With r²SCAN, we obtain for CrSb₂O₂Se₃ [I4/mmm, tetragonal] a theoretical energy band gap of 0.00 eV. With r²SCAN, we obtain for SbO2F [Cc] an effective mass of electrons of 0.49 m₀. Calculations on La₂NI₂F [Ibam, orthorhombic] with r²SCAN+rVV10 yield a volume per atom of 26.8 Å^3/atom. With r²SCAN, we obtain for La₄Ge₂Te [I-42d, tetragonal] a bulk modulus B of 47 GPa. Calculations on the Y-Fe-Al compound Y₄Fe₄Al [C2/m, monoclinic] with r²SCAN yield an average net Bader charge per Y atom of 1.42 e, an average net Bader charge per Fe atom of -1.45 e and an average net Bader charge per Al atom of 0.13 e. Calculations on the lithium magnesium hafnium sulfide Li₂MgHfS₄ [I-4m2, tetragonal] with r²SCAN with spin–orbit coupling yield a valence-band spin splitting Δ_v of 13 meV and a magnitude of the conduction-band spin splitting of 0.00 meV. With r²SCAN+U, we obtain for NaMo(SO₄)₂ [P-3, trigonal] an effective mass of electrons of 9.20 m₀. Calculations on NiAu₂(CN)₈·8H₂O [P-1, triclinic] with r²SCAN+rVV10 yield an effective mass of electrons of 2.10 m₀. Calculations on C₆H₂₀N₂S₆ [P2/c, monoclinic] with r²SCAN+rVV10 yield an average net Bader charge per C atom of 0.24 e, an average net Bader charge per H atom of 0.11 e, an average net Bader charge per N atom of -1.10 e and an average net Bader charge per S atom of -0.25 e. Calculations on Y₄AlSbS₉ [Aea2, orthorhombic] with r²SCAN shifted to the HSE06 gap yield a refractive index along the a axis at 589 nm of 2.85, a refractive index along the b axis at 589 nm of 2.77 and a refractive index along the c axis at 589 nm of 2.69. Calculations on C₁₃H₂₁NO₂S₂ [P2₁, monoclinic] with HSE06 yield a theoretical energy band gap of 5.03 eV. Calculations on the Ca-Rh-Au compound Ca₈Rh₂Au [Cm, monoclinic] with r²SCAN yield a density of states at the Fermi energy including spin-orbit interaction of 0.51 per eV per atom. With r²SCAN+rVV10 shifted to the HSE06 gap, we obtain for (C₈H₁₄N₂)Br₂ [P-1, triclinic] a static refractive index n(0) of 1.77, a high-frequency relative permittivity of 3.14, a n(589 nm) of 1.81, a zero-frequency electronic birefringence Δn(0) of 0.226, a birefringence (λ = 589 nm) of 0.254 and an Abbe number V_d of 29. Calculations on Sb-121 Mossbauer data on ZrTi₃C₂Sb₂ [P3m1, trigonal] with r²SCAN yield a mean IS (vs. InSb) of -0.02 mm/s. Calculations on the lanthanum nickel rhodium oxide La₂NiRhO₆ [P2₁/c, monoclinic] with r²SCAN+U shifted to the HSE06 gap yield a refractive index along the b axis at 589 nm of 1.49, a principal refractive index at 589 nm (axis inclined 59° to c) of 1.85 and an index of refraction at 24° to the a-axis for a wavelength of 589 nm of 2.20. Calculations on Sc5Pt3 [P4/ncc] with r²SCAN yield an average net Bader charge per Sc atom of 1.53 e and an average net Bader charge per Pt atom of -2.56 e. With r²SCAN, we obtain for the Fe-Mo-Al compound Fe₂MoAl [P4/mmm, tetragonal] an ω_p of 2.48 eV, a Fermi-surface rms average of v_F of 2.17 ×10⁵ m/s, a product of resistivity and mean free path of 18.9 ×10⁻¹⁶ Ω m², a minimum plasma frequency of 2.27 eV, a maximum plasma frequency of 2.58 eV and a product of resistivity and electron mean free path along the most favourable axis of 18.5 ×10⁻¹⁶ Ω m². Calculations on ordered Hg₀.₅Zn₀.₅O [Pna2₁, orthorhombic] with r²SCAN yield a mean Bader basin volume V_Bader of Hg of 23.3 Å^3, a mean Bader basin volume V_Bader of Zn of 11.1 Å^3 and a mean Bader basin volume V_Bader of O of 14.5 Å^3. Calculations on the Pd-Zn compound Pd₆Zn₅ [Immm, orthorhombic] with r²SCAN yield an absorption cross section per unit volume of a small sphere in water from 400 to 700 nm of 21 μm²/μm³ and an absorption cross section per unit volume of a small sphere in water from 700 to 1350 nm of 5.4 μm²/μm³. With GW (G₀W₀@HSE06), we obtain for titanium disulfide [P6₃/mmc, hexagonal] a theoretical smallest direct band-gap energy E_g,dir of 1.33 eV, a Z factor at the valence band edge of 0.75 and a quasiparticle residue at the bottom of the conduction band of 0.72. With r²SCAN, we obtain for the Mn-Au compound MnAu₂ [Cmcm, orthorhombic] an E_f of -0.27 eV per atom. Calculations on Ti6Nb3Au [P21/m] with r²SCAN yield a mean Bader basin volume V_Bader of Ti of 13.0 Å^3, a mean Bader basin volume V_Bader of Nb of 23.1 Å^3 and a mean Bader basin volume V_Bader of Au of 26.5 Å^3. Calculations on the Y-Ag-In compound Y₂AgIn₂ [P4/mbm, tetragonal] with r²SCAN yield a mean Bader basin volume V_Bader of Y of 18.7 Å^3, a mean Bader basin volume V_Bader of Ag of 29.2 Å^3 and a mean Bader basin volume V_Bader of In of 30.6 Å^3. Calculations on the Zn-In compound ZnIn₃ [Pnma, orthorhombic] with r²SCAN yield a density of states at the Fermi level of 0.42 per eV per atom. With r²SCAN, we obtain for titanium aluminide [Pmma, orthorhombic] a V_zz(Ti) of -2.46 ×10²¹ V/m², a η_Q(Ti) of 0.09, an absolute value of the nuclear quadrupole coupling constant of titanium of 14.7 MHz, a highest nuclear quadrupole resonance frequency of titanium of 3.15 MHz, a V_zz(Al) of -1.31 ×10²¹ V/m² and a η_Q(Al) of 0.58. Calculations on the La-Ag-In compound La₃Ag₂In₄ [C2/m, monoclinic] with r²SCAN yield an elastic modulus c46 of -2.8 GPa. With r²SCAN, we obtain for the cesium calcium hydride Cs₂CaH₄ [I4/mmm, tetragonal] a Cs 5p electron count per atom (filled states) of 6.0, a cesium 5p band centre (filled states only, valence band top at zero) of -7.84 eV, a H 1s electron count per atom (filled states) of 1.6 and a hydrogen 1s band centre (filled states only, valence band top at zero) of -0.76 eV. Calculations on ordered Rb₀.₈Na₀.₂H [R-3m, rhombohedral] with r²SCAN yield an energy above the hull (EAH) of 39 meV per atom, a cohesive energy of 1.80 eV per atom and a crystallographic density D_x of 2.55 g/cm³. With r²SCAN, we obtain for Ni₈B₂As [C2/m, monoclinic] an Im ε_inter at ħω = 3 eV of 12 and an Im ε_inter at ħω = 5 eV of 7.6. Calculations on the Sr-Pt-Au compound Sr₄Pt₂Au [R-3m, rhombohedral] with r²SCAN yield a CIE L* of 65, a CIELAB a* of 2, a CIELAB b* of -12 and a C* value in CIELAB color space of 12. With r²SCAN, we obtain for the Ca-Al-Bi compound Ca₈Al₂Bi [Immm, orthorhombic] an average net Bader charge per Ca atom of 1.11 e, an average net Bader charge per Al atom of -3.25 e and an average net Bader charge per Bi atom of -2.41 e. With r²SCAN, we obtain for Ca2Ir2InSn3 [Cm] an elastic modulus c46 of -0.2 GPa.